DFT results

Compound & Space group & Case & Theory & Remark & Result \\
\hline
K$_3$NaP$_2$O$_6$F$_2$ & P$\bar{3}$m1 & neutral vacancy on the fluorine sublattice ($\mathrm{V_{F}}$), relative to the pure elements, supercell of 42 atoms & SevenNet-l3i5 (machine-learned potential) & - & ΔE$_f$ 4.93 eV \\
Nb$_2$Mo$_2$C$_3$ & C2/m & titanium atom occupying a niobium lattice site ($\mathrm{Ti_{Nb}}$), 1-in-8 replacement & r2SCAN & - & lattice parameter a 10.32 angstrom; b lattice parameter 3.106 angstrom; lattice constant c 5.350 angstrom; ⟨d⟩ from the doped site to its 5 NNs 2.162 angstrom; atomic volume change ΔΩ/Ω$_0$ -1.019 % \\
Zr3SiN & Cmcm & (100) surface, 5.1 Å film & LDA & doubtful: it includes the strain energy of another functional's geometry & surface energy γ 2.53 J/m2 \\
Sc$_7$CBr$_{12}$ & R3 & - & HISS & doubtful: a missing or small moment may come from starting with too little spin, or none & DOS near E$_F$ (about ±0.4 eV) 0.279 states/eV per atom \\
Hf$_3$Ge$_2$ & P4/mbm & - & HSE06 & - & DOS near E$_F$ (about ±0.4 eV) 0.492 states/eV per atom \\
Pb$_2$CdSe$_3$ & Immm & - & HSE06 & - & theoretical electronic band gap 0.75 eV \\
Mg$_2$CdZn$_2$O$_5$ & C2 & neutral vacancy on the zinc sublattice ($\mathrm{V_{Zn}}$), supercell of 30 atoms & BLYP & - & theoretical largest spacing between adjacent energy levels near the Fermi level 1.680 eV; theoretical E$_{gap}$ (HOMO-LUMO) 0.000 eV \\
NbWMo14 & P4/mmm & neutral Mo vacancy (site 4 of 5), 32-atom cell & r2SCAN & - & DOS near E$_F$ (about ±0.4 eV) 0.576 states/eV per atom \\